DFT results

When VCsN2 in Fd-3m is calculated with PBE, the volume is 18.4 Å³ per atom.
When AuAlO3 in C2/m is calculated with r²SCAN+rVV10, the shear modulus is 36 GPa and the Young's modulus is 93 GPa.
We ran r²SCAN+rVV10 on rock-salt BaTe in Fm-3m and found that its density is 5.10 g/cm³, its energy above competing phases is -314 meV/atom and its cohesive energy is 4.48 eV/atom. When BaTe (Fm-3m) is measured, the density is 5.13 g/cm³ (298 K) and the cohesive energy is 707 kJ/mol (heats of formation).
When Cr2Li3O5 in P1 is calculated with r²SCAN+U, the density is 4.01 g/cm³ and the energy above competing phases is 23 meV/atom.
When Na2CoO3 in Fddd is calculated with r²SCAN+U, the volume is 9.9 Å³ per atom.
When Ti3Ni8In5 in Pm-3m is calculated with r²SCAN, the bulk modulus is 154 GPa.
When OsFeSr2O6 in I4/m is calculated with r²SCAN, the gain of a non-collinear order over the lowest collinear one is 0.0 meV per magnetic atom, the gain of a non-collinear order with the crystal held is 0.0 meV per magnetic atom, the gain of a non-coplanar order over the lowest flat or collinear one is 0.0 meV per magnetic atom, the gain of the lowest order found, collinear or not, over the try's own is 0.0 meV per magnetic atom, the net moment per magnetic atom with spins free to turn is 0.00 μB and the magnetisation with spins free to turn is 0.00 T.
We ran HSE06 on Li2HfF6 (lithium hexafluorohafnate) in P-31m and found that its computed band gap is 9.91 eV.
We ran r²SCAN+U on Al2NiGeO6 in R3 and found that its volume is 9.0 Å³ per atom.
When NbSeBr in P-1 is calculated with r²SCAN, the formation energy is -1.07 eV per atom.
We ran r²SCAN+rVV10 on PbTa2S2 in P-6m2 (remark: the magnetic order is undecided) and found that its largest atomic moment is 0.21 μB, its magnetisation is 0.10 T, its size of the spin polarisation at Fermi level is 13 % and its lead of parallel spins over the best other order is 0.9 meV per magnetic atom.
When CaSr2TeO6 in Fm-3m is calculated with r²SCANh, the computed least direct gap is 5.33 eV, the density is 5.23 g/cm³ and the energy above competing phases is 45 meV/atom.